First-principles data

When a surface Cu atom (bonded to 9 Cu, and to Mo of the adsorbate; 0.1 Å below the adsorbate-free surface's top heavy atom) beside the adsorbed product of the step MoOCl4 → MoOCl3* + Cl* on pristine Cu(111) (adsorbed at an areal density of 1.14/nm²) is calculated with RPBE ΔSCF on r2SCAN+rVV10 geometries (remark: its lab check passed, but had no case like this; may be in another magnetic state; the product may have lower forms), the Fermi-referenced Cu 2p3/2 XPS binding energy calibrated to a single measured peak is 932.97 eV and the Cu 2p3/2 chemical shift referenced to the substrate's own Cu 2p3/2 line is 0.16 eV.